Calculated properties

Sc5As4Te in Immm, (105) surface
functional: DFT-LDA
surface energy: 0.79 J/m2

(101)-oriented LuY7Cr8Te8O48 surface in P-1, #2
functional: r2SCAN+U
remark: may be polar
surface energy: 1.35 J/m2

icosahedral boron arsenide (B6As), (01-12) surface plane
functional: r2SCAN meta-GGA
surface energy: 2.36 J/m2

(111)-oriented LaZn11 surface in I4_1/amd, #141
functional: r2SCAN meta-GGA
surface energy: 1.26 J/m2

(001)-oriented La4Al3O10 surface in I4/mmm, #139
functional: r2SCAN+rVV10
surface energy: 1.13 J/m2

(101)-oriented Li3Sr2Ge5 surface in Ibam, #72
functional: r2SCAN meta-GGA
surface energy: 0.62 J/m2

(11-20)-oriented Rh7B3 surface in P6_3mc, #186
functional: r2SCAN meta-GGA
surface energy: 2.27 J/m2

(20-21)-oriented TmZr5 surface in P-62m, #189
functional: r2SCAN meta-GGA
surface energy: 1.76 J/m2

(100)-oriented Ba3AlO5 surface in I4/mcm, #140
functional: r2SCAN meta-GGA
surface energy: 0.72 J/m2

(11-20)-oriented Ir2In3 surface in P-3m1, #164
functional: r2SCAN meta-GGA
surface energy: 1.16 J/m2

Pd2In in Pnma, (210) surface
functional: r2SCAN meta-GGA
surface energy: 1.20 J/m2

Y16Mo15SbO48 in P-1, (112) surface
functional: r2SCAN+U
surface energy: 1.48 J/m2